First-principles data

| formula | space group | functional | remark | excess enthalpy over a mechanical mixture of I4/mmm Ru4Au5 and I4/mmm Ru4Co5 [meV per atom] |
|---|---|---|---|---|
| orthorhombic Ru4Co3Au2 | Fmm2, No. 42 | TM | not the ground state; doubtful: it includes the strain energy of another functional's geometry | 32.35 |